Calculated properties

In<sub>3</sub>Ga<sub>3</sub>Sb<sub>5</sub>As in No. 6 was studied in PET-MAD-S 1.6 (machine-learned potential), where its elastic Debye temperature equals 193.5 K.
Within HSE06 hybrid DFT, YCuAlGa in Cmc21 is found to have an elastic Debye temperature of 397.5 K.
Ni2AuIn4 in R-3m was studied in DFT (PBEsol), where its elastic Debye temperature equals 218.8 K.
CaYPt<sub>2</sub>Ga in No. 44 was studied in HSE06 hybrid DFT, where its elastic Debye temperature equals 240.8 K.